Computed values

S_O defect near the amorphous HfO2/1L WS2 interface, z = 3.0 Å into a-HfO2 (z = 0 at interface 1), bonding neighbors: 3 Hf
functional: HISS
remark: one site in one model; shallow levels aren't counted; includes a wider rearrangement of the stack; a more oxidized form may be more stable
stable charge with the Fermi level at the VBM of monolayer WS2: 4 e
stable charge with the Fermi level at the CBM of monolayer WS2: 0.00 e